First-principles data

- one hydrogen atom introduced into the amorphous Ru70Ta30 structure, in one cell, at the highest saddle of the easiest endless path, with nearby atoms Ru 1.74, Ta 2.07, Ta 2.15, Ta 2.49 Å away: r2SCAN (remark: a learned potential made the glass) imaginary frequency of H with host atoms frozen, lowest of three modes 496 cm^-1, frequency of the second-lowest of the three hydrogen vibrational modes with the host held fixed 855 cm^-1, hydrogen vibrational wavenumber in the fixed host (highest of three modes) 1356 cm^-1